First-principles data

[r2SCAN] HfZr3C2 (P-3m1), C-site N (N_C) (next to 6 Zr), 1-in-12 replacement: substitution energy = -2.0 eV
[PBEsol] Ba5Sr5Mg2 (C2/m), neutral Mg vacancy defect (Vac_Mg), 36-site supercell: density of states within about 0.4 eV of the Fermi level = 1.443 states/eV per atom
[HSE06] YAlO2S (P4mm), neutral S vacancy defect (Vac_S), 40-site supercell: largest shift of a host atom = 0.253 Å
[r2SCAN] In5GaP5Sb (Pmm2), P-site Se (Se_P) (site 3 of 5), 1-in-20 replacement: substitution energy = 0.2 eV